Calculated properties

InNb3O9 (P21), (001) surface, ending in 2 O over In, O and O, from the bulk band edges by HSE06 → ionization potential 8.4 eV
monoclinic ZrO2 (#14), La_Zr–Sc_Zr complex by HSE06 (remark: the host may rearrange around La_Zr–Sc_Zr(+1); a lower state of La_Zr–Sc_Zr(+1) may be missing; the host may rearrange around La_Zr(+1)) → binding energy (positive if they attract) (La_Zr(+1) + Sc_Zr(0) → La_Zr–Sc_Zr(+1)) 1.73 eV
Bi3Se4 (#166), Mn in dilute solid solution by r2SCAN+rVV10 (remark: it replaces Bi) → heat of solution at saturation -0.11 eV, change of volume -16.6 Å³ per solute atom, solute moment 4.5 μB
Ga3AlSb4 (P-43m), O on Sb's site by r2SCAN+rVV10 with HSE06 band edges (remark: further charges may be stable) → transition level above valence band (+1/-1) 0.42 eV, transition level below conduction band (+1/-1) 0.64 eV
BaIn2O4 (#14), point defect Ba_In, site 4e at 0.44 0.25 0.45 by r2SCAN with HSE06 band edges → transition level above valence band (+1/-1) 1.01 eV, transition level below conduction band (+1/-1) 1.69 eV
SmPdP(10-12) (#194), top layer PdP, then 2 Sm by r²SCAN → outer atoms move out from slab middle (Pd) -0.06 Å, outer atoms move out from slab middle (P) -0.23 Å
TmCuGe (P63/mmc), (10-10) surface, ending in half a plane of Tm over CuGe by r²SCAN → tensile surface stress averaged over directions -0.4 N/m
ordered Hf0.5Zr0.5O2 (#7), Al_Hf–Sc_Hf complex, an ordered alloy by HSE06 (remark: the host may rearrange around Al_Hf–Sc_Hf(0)) → binding energy (positive if they attract) (between neutral defects) 1.35 eV
4H-SiC (P63mc), Cl on C's site next to a vacancy of C by HSE06 → binding energy (positive if they attract) (Cl_C(+3) + v_C(0) → Cl_C–v_C(+3)) 1.43 eV, binding energy (positive if they attract) (Cl_C(+2) + v_C(0) → Cl_C–v_C(+2)) 2.26 eV
Na6MgS4 (#186), vanadium on the magnesium site by DD-RSH-CAM → transition level above valence band (+2/+1) 0.58 eV, transition level below conduction band (+2/+1) 4.27 eV, transition level above valence band (+1/0) 2.54 eV, transition level below conduction band (+1/0) 2.32 eV
Ru4Al3B2 (#123), Ba in dilute solid solution by r²SCAN (remark: it replaces Al) → heat of solution at saturation 5.12 eV, change of volume 18.2 Å³ per solute atom
Ba3Ti3O6(BO3)2 (#189), point defect Va_O[0], site 3f at 0.74 0 0, O-rich by r²SCAN → formation energy 4.4 eV